Computed values

aluminum vanadium oxide Al2VO5 (No. 63), (001) slab, 14.3 Å film | DFT (PBEsol) | density of states within about 0.2 eV of the Fermi level: 0.220 states/eV per atom | spin polarisation near the Fermi level: 100 % | largest spin moment on one atom: 0.982 μB
Ta-Ru-Al compound Ta4Ru3Al (No. 123), (110) slab, 8.5 Å film | HSE06 hybrid DFT (remark: doubtful) | density of states within about 0.2 eV of the Fermi level: 0.360 states/eV per atom
W-Ni-Zn compound WNi3Zn2 (No. 123), (110) slab, 11.3 Å film | HSE06 hybrid DFT | density of states within about 0.2 eV of the Fermi level: 0.351 states/eV per atom
Sr2P (R-3m), (11-20) surface, 8.9 Å film | vdW-DF | density of states within about 0.2 eV of the Fermi level: 0.241 states/eV per atom
MnAu4Ag (P4/mmm), (101) surface, 6.3 Å film | BEEF-vdW (remark: not the ground state) | density of states within about 0.2 eV of the Fermi level: 0.374 states/eV per atom | spin polarisation near the Fermi level: -20.75 % | largest spin moment on one atom: 4.112 μB
Ti-Ru-Ni-Al compound Ti2Ru3Ni2Al3 (No. 99), (110) slab, 4.3 Å film | DFT (PBEsol) | density of states within about 0.2 eV of the Fermi level: 0.775 states/eV per atom
SrMnIrP2 (I-4m2), (100) surface, 7.9 Å film | DFT (PBEsol) | density of states within about 0.2 eV of the Fermi level: 0.557 states/eV per atom | spin polarisation near the Fermi level: -45.79 % | largest spin moment on one atom: 2.538 μB
Hf-Ir-Zn compound HfIr2Zn (No. 225), (110) slab, 6.6 Å film | vdW-DF3-opt2 (remark: doubtful) | density of states within about 0.2 eV of the Fermi level: 0.545 states/eV per atom
Ag-Cu-Al compound Ag3CuAl2, (110) film, about 9 Å thick (on the ordered crystal's own axes), with Pt for the outermost Ag | BEEF-vdW (remark: doubtful) | density of states within about 0.2 eV of the Fermi level: 0.278 states/eV per atom
hafnium sulfide Hf2S3 (No. 148), (11-20) slab, 6.1 Å film | DFT (PBEsol) | density of states within about 0.2 eV of the Fermi level: 0.729 states/eV per atom
L21 TiMn2Al(110) slab, 6.2 Å film | r2SCAN meta-GGA (remark: doubtful) | density of states within about 0.2 eV of the Fermi level: 0.561 states/eV per atom | spin polarisation near the Fermi level: -13.37 % | largest spin moment on one atom: 3.535 μB
SrPtCuAl5 (Imm2), (010) surface, 10.9 Å film | DFT (PBEsol) | density of states within about 0.2 eV of the Fermi level: 0.379 states/eV per atom
UAsS (P4/nmm), (100) surface, 9.5 Å film | rVV10 (remark: doubtful: the cell isn't fully relaxed) | density of states within about 0.2 eV of the Fermi level: 1.161 states/eV per atom | spin polarisation near the Fermi level: 85.59 % | largest spin moment on one atom: 2.256 μB
zirconium indium carbide Zr6InC (No. 148), (11-20) slab, 8.5 Å film | HSE06 hybrid DFT | density of states within about 0.2 eV of the Fermi level: 0.868 states/eV per atom
NpAsS(100) slab (No. 129), 9.5 Å film | PBEsol+D3(BJ) | density of states within about 0.2 eV of the Fermi level: 1.863 states/eV per atom | spin polarisation near the Fermi level: 96.03 % | largest spin moment on one atom: 3.314 μB
Sc-Pt-Pd compound Sc2PtPd (No. 225), (110) slab, 13.8 Å film | vdW-DF-cx | density of states within about 0.2 eV of the Fermi level: 0.699 states/eV per atom
Co-Ni-Ag compound Co2NiAg (No. 139), (100) slab, 5.4 Å film | HSE06 hybrid DFT | density of states within about 0.2 eV of the Fermi level: 0.211 states/eV per atom | spin polarisation near the Fermi level: 2.80 % | largest spin moment on one atom: 2.252 μB
Sc-Hf-Zn compound ScHfZn2 (No. 123) | DFT (PBEsol) | density of states within about 0.2 eV of the Fermi level: 0.819 states/eV per atom | mean Fermi velocity: 2.655 10⁵ m/s | shear modulus (Hill average): 46.82 GPa | Young's modulus (Hill average): 122.0 GPa | elastic constant C11: 132.2 GPa | elastic constant C12: 87.17 GPa
RuPtNi2Al2 (P4mm), (110) surface, 5.9 Å film | HSE06 hybrid DFT | density of states within about 0.2 eV of the Fermi level: 0.641 states/eV per atom
Ti-Nb-Zn compound TiNb2Zn6 (No. 191), (10-10) slab, 6.3 Å film | DFT (PBEsol) | density of states within about 0.2 eV of the Fermi level: 0.970 states/eV per atom
vanadium hafnium tantalum carbide VHfTaC3 (No. 107) | HSE06 hybrid DFT | density of states within about 0.2 eV of the Fermi level: 0.388 states/eV per atom
Pd-Ag compound Pd4Ag (No. 71), (001) slab, 13.8 Å film | N12 | density of states within about 0.2 eV of the Fermi level: 1.813 states/eV per atom
Cu-Al compound Cu6Al (No. 166) | HISS | density of states within about 0.2 eV of the Fermi level: 0.218 states/eV per atom
AgCu2 (I4/mmm) | DFT (PBEsol) | density of states within about 0.2 eV of the Fermi level: 0.289 states/eV per atom | mean Fermi velocity: 10.31 10⁵ m/s
Sr-Tl compound SrTl3, (111) film, about 8 Å thick, with La for the outermost Sr | LDA+SOC (remark: doubtful: the k-mesh, or the interpolation on it, may be too coarse) | density of states within about 0.2 eV of the Fermi level: 0.760 states/eV per atom
TaNbMoMn (P4mm), (110) surface, 8.8 Å film | r2SCAN+rVV10 (remark: doubtful: the cells may be in different spin or electronic states, so their differences needn't come from the stated change) | density of states within about 0.2 eV of the Fermi level: 0.824 states/eV per atom
Sc3Te2S2(110) slab (No. 12), 10.7 Å film | DFT (PBEsol) | density of states within about 0.2 eV of the Fermi level: 0.267 states/eV per atom
BaPdGe2 (R-3m), (11-20) surface, 4.3 Å film | r2SCAN+SOC (remark: doubtful) | density of states within about 0.2 eV of the Fermi level: 0.498 states/eV per atom
molybdenum cobalt nickel silicide Mo2CoNiSi2 (No. 160), (11-20) slab, 3.9 Å film | HSE12s | density of states within about 0.2 eV of the Fermi level: 0.538 states/eV per atom
Y2CoZn (Fm-3m), (110) surface, 4.8 Å film | HSE06 hybrid DFT | density of states within about 0.2 eV of the Fermi level: 0.681 states/eV per atom
Au2Sn (I4/mmm), (100) surface, 13.0 Å film | HSE06 hybrid DFT | density of states within about 0.2 eV of the Fermi level: 0.270 states/eV per atom
Y-Cu-Al compound Y3Cu2Al (No. 123) | r2SCAN+D3(BJ)-ATM | density of states within about 0.2 eV of the Fermi level: 0.565 states/eV per atom